[r2SCAN+rVV10 shifted to the HSE06 gap] Tl2PdICl3 (Amm2): n_a(589 nm) = 2.07, n_b(589 nm) = 2.34, n_c(589 nm) = 2.32